{"compound": "unsupported 6-cation-layer HfO2 (010) slab cleaved from the monoclinic P21/c phase", "system": "2×1 surface cell, no adsorbates", "method": "r2SCAN+rVV10", "remark": "not checked against measurements", "average bond length of 2-fold coordinated surface O [Å]": 1.98, "mean Bader charge of 2-coordinate oxygen at the surface [e]": -1.24, "average bond length of 4-fold coordinated surface O [Å]": 2.22, "mean Bader charge of 4-coordinate oxygen at the surface [e]": -1.37}
{"compound": "vacuum-separated ZrO2 (100) slab containing 8 cation planes and constructed from the antipolar orthorhombic structure (space group Pbca)", "system": "Miller indices referred to a 10.1 × 5.3 × 5.1 Å cell, clean surface", "method": "r2SCAN+rVV10", "remark": "not checked against measurements", "average bond length of 2-fold coordinated surface O [Å]": 1.99, "mean Bader charge of 2-coordinate oxygen at the surface [e]": -1.23, "average bond length of 4-fold coordinated surface O [Å]": 2.23, "mean Bader charge of 4-coordinate oxygen at the surface [e]": -1.37}